First-principles data

AgZnMn<sub>4</sub>Se<sub>8</sub> (space group #216) by r2SCAN -> formation energy from the elements -0.7 eV atom⁻¹
Sr<sub>3</sub>PoO<sub>6</sub> (space group #14) by r2SCAN -> formation energy from the elements -2.3 eV atom⁻¹
YCu<sub>6</sub>Ga<sub>6</sub> (space group #71) by r2SCAN -> formation energy from the elements -0.3 eV atom⁻¹
PbCeTh<sub>2</sub>O<sub>8</sub> (space group #123) by r2SCAN -> formation energy from the elements -3.1 eV atom⁻¹
MgPt<sub>2</sub>Sn<sub>3</sub> (space group #224) by r2SCAN -> formation energy from the elements -0.6 eV atom⁻¹
Tc3Co (space group P63/mmc) by r2SCAN -> formation energy from the elements 0.0 eV atom⁻¹
Pt<sub>2</sub>GaGeSe<sub>8</sub> (space group #10) by r2SCAN -> formation energy from the elements -0.4 eV atom⁻¹
Cu16Zn7SnGe8S32 (space group P-4) by r2SCANh -> formation energy from the elements -0.6 eV atom⁻¹
Al2GeSe (space group R-3m) by r2SCAN -> formation energy from the elements -0.3 eV atom⁻¹
KNaMgSnSe<sub>4</sub> (space group #112) by r2SCAN+rVV10 -> formation energy from the elements -1.1 eV atom⁻¹
Ti<sub>3</sub>GeSiN<sub>6</sub> (space group #11) by r2SCAN -> formation energy from the elements -1.3 eV atom⁻¹
TlOsO4 (space group I41/a) by r2SCAN -> formation energy from the elements -1.0 eV atom⁻¹
FeTaO<sub>4</sub> (iron orthotantalate) (space group #109) by r2SCAN+U -> formation energy from the elements -2.6 eV atom⁻¹
PbBi<sub>5</sub>O<sub>7</sub>(NO<sub>3</sub>)<sub>4</sub>F (space group #1), ISPIN = 1 by optB86b-vdW -> formation energy from the elements -0.9 eV atom⁻¹
Pb<sub>6</sub>Cu<sub>2</sub>S<sub>7</sub> (space group #148) by r2SCAN -> formation energy from the elements -0.5 eV atom⁻¹
Ba<sub>4</sub>Bi<sub>2</sub>S<sub>7</sub> (space group #166) by r2SCAN+rVV10 -> formation energy from the elements -1.6 eV atom⁻¹
Sr<sub>3</sub>SiO (space group #62), ISPIN = 1 by HSE06 -> formation energy from the elements -1.3 eV atom⁻¹
PtGe<sub>2</sub>Te<sub>2</sub>I<sub>2</sub>Br<sub>2</sub> (space group #164) by rev-vdW-DF2 -> formation energy from the elements -0.4 eV atom⁻¹
CsNbWO5F2 (space group P1) by r2SCAN+rVV10 -> formation energy from the elements -2.8 eV atom⁻¹
Fe<sub>2</sub>Sn<sub>2</sub>Si (space group #67) by r2SCAN -> formation energy from the elements 0.2 eV atom⁻¹
Ca3N2 (space group R-3c) by r2SCAN -> formation energy from the elements -0.9 eV atom⁻¹; vs expt.: Ca3N2 (Ia-3): formation enthalpy = -108.2 kcal/mol (298 K)
Cs<sub>4</sub>CaI<sub>6</sub> (space group #167) by r2SCAN+rVV10 -> formation energy from the elements -1.8 eV atom⁻¹
Nd<sub>8</sub>Y<sub>4</sub>Mg<sub>4</sub>O<sub>20</sub>BrCl<sub>3</sub> (space group #1) by r2SCAN+rVV10 -> formation energy from the elements -3.5 eV atom⁻¹
Ba<sub>2</sub>La<sub>8</sub>Al<sub>2</sub>As<sub>2</sub>O<sub>3</sub> (space group #139) by r2SCAN+rVV10 -> formation energy from the elements -1.6 eV atom⁻¹